Calculated properties

r2SCAN gives the Hf_{Zr}-Ca_{Zr} complex in monoclinic zirconium(IV) oxide (charge -2, atom: Ca with 7 O at 2.21 to 2.41 Å, part of the defect) a ground-state Bader charge of Ca of 1.56 e.
r²SCAN+rVV10 gives the reaction H2(g) + CH3* → H* + CH4(g) (exchange with a surface group; the molecule's H atom bonds to the surface group's C atom, and the rest of the molecule stays on the surface) at a surface In atom on otherwise clean InN(11-20) (a neighbouring N bears H, 1.40 nm² cell) a net Bader charge of the reacting In atom at the saddle point of 1.54 e and a net Bader charge of the reacting C atom at the saddle point of -0.43 e.
rev-vdW-DF2 predicts that Al(CH3)2Cl adsorbed on Al-terminated RuAl(100) precovered with 2.5 (EtCp) per nm² (A = 1.61 nm²) (remark: this method missed its lab check on clean surfaces; the search may have missed a lower arrangement of the layer) has an E_ads (negative if bound) of -0.83 eV.
r²SCAN+rVV10//rev-vdW-DF2 predicts that Rh(CH2CHCH2)2 adsorbed on I-precovered Rh(111) with 3.8 I atoms per nm² (A = 1.57 nm²) (remark: the same calculation in rev-vdW-DF2 missed its lab check on clean surfaces; the slab's lower magnetic state isn't used) has an E_form (ref. Rh(s), CH4(g), H2(g)) of 5.96 eV.
r²SCAN+rVV10//rev-vdW-DF2 gives the reaction SiCl2I* → SiCl2* + I* on Sc/Si-terminated ScSi(010) (axes c < a < b) (remark: the same calculation in rev-vdW-DF2 missed its lab check; further bonds break past the saddle) a forward activation barrier from the adsorbed reactant of 0.14 eV.
HSE06-D3(BJ)//r²SCAN+rVV10 gives the reaction O-H* + BBr3 → O-BBr2* + HBr (first ligand exchange) on hydroxylated monoclinic HfO2(-111), with 2.3 terminal OH and 2.3 bridging OH per nm² (1.31 nm² cell) (remark: r2SCAN+rVV10 missed its lab check on barriers; a higher saddle may lie on the way; a lower path may exist; the products lie above the transition state; the saddle covers only a later part of the step) a forward barrier relative to the initial state of the path of 0.56 eV and an E(TS) − E(separated reactants) of -2.36 eV.
harmonic transition-state theory on r²SCAN+rVV10//rev-vdW-DF2 gives *Ir(CH2CHCH2)(CO)3 → *Ir(CH2CHCH)(CO)3 + *H on NH*-precovered Ir(211), 7.7 NH* nm⁻² (A = 1.82 nm²) (remark: the same calculation in rev-vdW-DF2 missed its lab check on clean surfaces' barriers; an adsorbed state may be short-lived; it may split as it lands; the barrier may be far too high, as the path may not begin at the reactant's lowest pose; the barrier may be far too high, as the top wasn't joined to the reactant; no saddle, as the path falls straight to the products; may be too fast, as any rise to the separated fragments isn't counted; further bonds break past the saddle) a log₁₀ of the forward rate constant k_f (s⁻¹) at 200 °C of 2.8, a log₁₀ of the forward rate constant k_f (s⁻¹) at 300 °C of 4.6 and a log₁₀ of the forward rate constant k_f (s⁻¹) at 400 °C of 5.9.
rev-vdW-DF2 gives an ordered monolayer of the thiol C4H10S (R-SH → RS* + ½ H2, R = butyl) on clean (001) surface of tetragonal, β-Mo2N-structured W2N (coverage 3.64 molecules nm⁻², 2 per surface cell) (remark: not checked against measurements; the uncoated surface has a lower, rebuilt form) an energy of reaction per attached molecule starting from the unfunctionalised substrate and the gas (negative if downhill) of -2.52 eV and an energy change per unit area on reaction of the gas with the uncoated surface (negative if energy is released) of -9.2 eV/nm².
LAK on r²SCAN geometries gives an O atom (bonded to 2 In and 1 Ga; 2.73 Å from the defect) at an O vacancy holding two H (charge 0; as two H on metals; the missing O was bonded to 2 In and 2 Ga; nearest metals Ga at 1.6 Å, Ga at 1.9 Å, In at 2.9 Å, In at 3.4 Å and In at 3.5 Å) in amorphous 3:2:1 indium-gallium-zinc oxide (remark: such values missed their lab check; a learned potential made the glass; includes a lasting rearrangement of the glass) a ¹⁷O quadrupole coupling constant (C_Q) of 5.80 MHz.
r2SCAN predicts that Al on Zr's site next to N on O's site in HfZrO4 [Pc] (polar orthorhombic phase, Hf and Zr in alternate (001) planes, charge +3, at a 3-fold site of O, C1 symmetry, atom: the defect's Al, with 4 O, 1 N, 1 Hf and 1 Zr as neighbours) has a largest wavenumber from the one-atom partial Hessian (rest of the lattice frozen) of 564 cm-1, an Einstein-oscillator wavenumber ν̃_E for one atom vibrating along its second-stiffest axis in an otherwise rigid lattice of 470 cm-1 and an Einstein wavenumber along the softest principal axis (all other atoms fixed) of 368 cm-1.
ωB97X-D3(BJ) predicts that the transition state of the gas-phase oxidative addition Ir(acac)(cod) + SiH2Cl2 → IrH(SiHCl2)(acac)(cod) (singlet path; acac: acetylacetonate, cod: 1,5-cyclooctadiene) has a Si-H distance (breaking bond) of 1.49 Å, a Mayer bond order of the scissile silicon–hydrogen bond of 0.82, an Ir-Si distance (forming bond) of 2.87 Å, a MBO of the forming Ir–Si bond of 0.25, an Ir-H distance (forming bond) of 2.10 Å and a MBO of the forming Ir–H bond of 0.12.
LAK on r²SCAN geometries predicts that an O atom (bonded to 2 In and 1 Ga at 1.85 to 2.13 Å) in In-Ga-O in the amorphous phase (In:Ga at. ratio 3:1) (defect-free quenched configuration #5) (remark: such values missed their lab check; a learned potential made the glass) has a ¹⁷O quadrupole coupling constant (C_Q) of 3.79 MHz.
RPBE//r²SCAN+rVV10 predicts that the removal of one surface atom as SiF2(g) on Si(111) slab with F surface coverage of 19.5 atoms per square nanometre, built from the bare (2×2) surface with adatoms and rest atoms (cell area 1.53 nm²) (remark: not checked against measurements; a rebuilt layer, which a real surface needn't reach; an upper bound) has a ΔE_removal at the most favorable site found, with any ligands drawn from the surface of 1.12 eV.
G0W0@ωB97X-D3(BJ)//ωB97X-D3(BJ) gives gaseous InMe3(thf) (name: trimethyl(tetrahydrofuran)indium) (remark: not checked against measurements) a vertical ionization energy from occupied level 14 (counted from the HOMO, degenerate levels as one) of 17.7 eV, a vertical ionization energy from occupied level 15 (counted from the HOMO, degenerate levels as one) of 20.2 eV, a vertical ionization energy from occupied level 16 (counted from the HOMO, degenerate levels as one) of 20.5 eV, a vertical ionization energy from occupied level 17 (counted from the HOMO, degenerate levels as one) of 20.7 eV, a vertical ionization energy from occupied level 18 (counted from the HOMO, degenerate levels as one) of 21.2 eV and a vertical ionization energy from occupied level 19 (counted from the HOMO, degenerate levels as one) of 22.8 eV.
RPBE on r²SCAN geometries gives the recoil ejection of Mo from the surface of single layer of MoS2 (1.40 nm² slab at 0 K, Mo launched along the outward normal from 1.56 Å below the top atom, 6 bonds to substrate S) (remark: not checked against measurements) an E_removal (neutral Mo to infinite separation, unrelaxed) of 13.22 eV.
RPBE predicts that Ar at the Σ5 symmetric tilt grain boundary with [001] tilt axis and (310) GB plane in bcc Mo (1 solute atom per 0.78 nm²) (remark: only its sign in r2SCAN was checked against measurements) has a free-surface minus interface segregation energy per solute atom (Rice-Wang, negative = embrittling), with the most stable site on either fracture surface of -6.77 eV.
HSE06-D3(BJ)//r²SCAN+rVV10 gives the reaction Ag* + Cl* + HCOOH(g) → Ag vacancy + Ag(HCOO)(g) + HCl(g) at a top Ag atom (originally bonded to 4 Cl) on AgCl(100) slab (cell area 1.81 nm²) (remark: r2SCAN+rVV10 missed its lab check on which materials etch; the whole slab distorted, so it may not be the real surface) an overall reaction energy per removed atom of 3.56 eV.
r²SCAN+rVV10 gives a near-interface Ge dangling bond with three Ge–Si back bonds in the SiO2/unstrained Si0.75Ge0.25(001) system (0.5 Å into the Si0.75Ge0.25 from interface 2, total charge 0, reaction: Ge• + NH3 → Ge-NH2 + H) (remark: one path at one site in one model; the bonds that change differ from those named; the released atom ends up bonded, not free; not checked against measurements) an E_TS − E(DB⁰) − E(NH3, gas) of 1.35 eV.
ωB97M-V/SMD//B3LYP-D4 with no outer waters gives the aqueous [Ti(C7H5O3)(OH)(H2O)3]²⁺ ion (distorted octahedral, singlet, ligand bound by 1 carboxyl O and 1 phenolic O, protonated at carboxyl O; ligand, in any protonation state: salicylate) a bond order (Wiberg) between Ti and the ligand phenolic O of 0.98, a WBI(Ti–O_carboxyl) of 0.35, a Wiberg bond index (WBI) between Ti and the hydroxo ligand of 1.25, a minimum titanium–water Wiberg bond index of 0.37 and a maximum Ti–OH₂ Wiberg bond index of 0.42.
rev-vdW-DF2 predicts that a 3-atom Mn cluster on monolayer MoSe2 (unreacted with the surface) (remark: the same calculation in r2SCAN+rVV10 missed its lab check; rests on an intact structure that is metastable against reacting with the surface) has a ΔE(upright or heaped − flat-lying) of -0.35 eV.
r²SCAN+rVV10 predicts that CoSi2(111) (Si/Co/Si trilayer termination) + 3.6 I/nm² (adsorbed on the bare surface) (cell area 1.10 nm²) has a back-bond scission count per cell of 0.
ωB97M-V//ωB97X-D3(BJ) gives the gas-phase reaction Hf(CH3O)(MeCp)2(CH3) + HOSiH2OSiH2OH → Hf(OSiH2OSiH2OH)(CH3O)(MeCp)2 + CH4 (path: direct proton transfer from the second OH; second reactant: a molecular model of a pair of neighbouring silanols; surface modeled: silica) an Eckart tunneling correction factor for the highest transition state at 100 °C of 1.1, an Eckart tunneling correction factor for the highest transition state at 200 °C of 1.1, an Eckart tunneling correction factor for the highest transition state at 300 °C of 1 and an Eckart tunneling correction factor for the highest transition state at 400 °C of 1.
LAK on r²SCAN geometries predicts that an O atom (bonded to 3 In; 3.99 Å from the defect) at interstitial H (charge -1; as a hydroxyl; nearest metals Zn at 2.2 Å, Zn at 2.4 Å, In at 2.5 Å, Zn at 2.7 Å and In at 2.7 Å) in amorphous 5:1:6 indium-gallium-zinc oxide (remark: such values missed their lab check; a learned potential made the glass; it may ionize in a larger cell; metals trap two of the electrons, and in HSE06 such forms are almost never as stable as charge +1) has a ¹⁷O quadrupole coupling constant (C_Q) of 4.85 MHz.
ωB97M-V//r²SCAN+rVV10 with a CCSD(T) cluster correction predicts that the reaction SiH3CH3(g) + H* → SiH2CH3* + H2(g) (exchange with a surface group; the two bonds swap partners) at a surface Ge atom on Ge(001)-(2×1):H (surface supercell of 2.56 nm²) (remark: not checked against measurements) has a barrier height referenced to the adsorbed state of 2.65 eV, an apparent barrier referenced to separated reactants of 2.32 eV, an E_a,rev (from adsorbed products) of 2.69 eV and an overall activation energy, largest rise from any state to a later one, with desorption included of 2.65 eV.
HSE06 on r²SCAN geometries predicts that an O atom (bonded to 1 Ga and 2 Zn; 3.23 Å from the defect) at interstitial H (charge +1; as a hydroxyl; nearest metals Zn at 2.5 Å, Ga at 2.5 Å, Zn at 2.6 Å, Zn at 2.9 Å and Zn at 3.1 Å) in Ga-Zn-O in the amorphous phase (Ga:Zn at. ratio 1:2) (remark: such values missed their lab check; a learned potential made the glass) has a ¹⁷O quadrupole coupling constant (C_Q) of 3.56 MHz.
PBEsol on HSE06 geometries gives the Zr_{Ga}-Be_{Ga} complex in monoclinic gallium sesquioxide (charge +1, spin 1/2, on the Ga site with 4 O at a mean 1.84 Å and the Ga site with 6 O at a mean 2.00 Å, about C1 symmetry, nucleus: Ga with 4 O at 1.83 to 1.88 Å, 3.35 Å from the atom with the most spin) (remark: the isotropic part lacks core polarization) a ⁶⁹Ga isotropic hyperfine coupling of -11.4 MHz and a dipolar hyperfine coupling T(⁶⁹Ga) (A∥ = A_iso + 2T) of 0.28 MHz.
RPBE ΔSCF on r²SCAN+rVV10 geometries predicts that a surface Co atom (bonded to 9 Co, and to Ga of the adsorbate; level with the adsorbate-free surface's top heavy atom; one of 3 alike) beside reacted GaCl3 (split into ClGa (on Co) and 2 × Cl (on Co)) on uncovered (0001) face of cobalt (adsorbed at a surface density of 1.19 × 10¹⁴ per cm²) (remark: its lab check passed, but had no case like this; its calibration, in a metal, may not carry over; other products may be lower; about the mean of a spin-split line) has a BE(Co 2p3/2) relative to the Fermi edge with single-line experimental calibration of 778.15 eV.
r²SCAN molecular dynamics predicts that one impact of a neutral 50 eV Ar atom on bare Si0.5Ge0.5(100), with buckled dimers (p(2×2)) (incident along the normal, aimed at a point 0.1 Å from the highest atom, which is Ge, on a line that passes 0.09 Å from Ge at the top and 1.84 Å from Ge 1.7 Å below the top, slab at 0 K, depths below the host's highest atom, negative above it) (remark: one trajectory, not a mean) has a ΔPE at 0.8 fs of 0.00 eV, a ΔPE at 5 fs of 0.13 eV, a ΔPE at 9.2 fs of 0.92 eV, a ΔPE at 13.5 fs of 4.49 eV, a ΔPE at 18.2 fs of 25.26 eV and a ΔPE at 19.3 fs of 31.35 eV.
HISS predicts that O_i near the a-HfO2/a-SiO2 interface (1.0 Å into amorphous HfO2 from interface 2, bonded to 2 Hf + 1 O at charge +2 and to 2 Hf + 1 Si at charge -2) (remark: one site in one model; a metastable level in HSE06; the same calculation in HSE06 missed its lab check) has a (+2/+1) charge transition level above the VBM of amorphous HfO2 of 2.15 eV.
HSE06 on r²SCAN geometries predicts that an additional Rh atom in organosilicate glass (SiCOH) containing one CH3 group for every three Si (charge q = 0, average of all cells) (remark: not checked against measurements; the glass is a bond-switching model) has a diffusion barrier for 10 Å of travel starting at the global-minimum site of 1.40 eV.
HSE06 gives Co on Ga's site in zinc-blende GaAs [F-43m] (charge -1, spin 3/2, about Td symmetry, nucleus: Ga with 4 As at 2.45 to 2.46 Å, 6.94 Å from the atom with the most spin, mean of 12 alike) a Voronoi spin population of the atom of 0.000 electrons.
rev-vdW-DF2//r²SCAN+rVV10 predicts that initially bare Au(100), after adsorbing 8.9 S per nm² (1.34 nm² cell) (remark: a rebuilt layer, which a real surface needn't reach; r2SCAN+rVV10 missed its lab check on level shifts) has a work function of 5.79 eV and a Δφ vs. the unmodified surface of 0.49 eV.